1. gas-phase dissociative ionization e⁻ + Hf(OiPr)2 → Hf(OiPr)⁺ + OiPr + 2 e⁻: r2SCAN-D4//ωB97X-D3(BJ) (remark: not checked against measurements) thermochemical threshold at 0 K 10.86 eV
2. gas-phase dissociative ionization e⁻ + Rh(C5Me5)(cod) → Rh(C5Me5)⁺ + cod + 2 e⁻, cod: 1,5-cyclooctadiene: r2SCAN-D4//ωB97X-D3(BJ) (remark: not checked against measurements) thermochemical threshold at 0 K 9.49 eV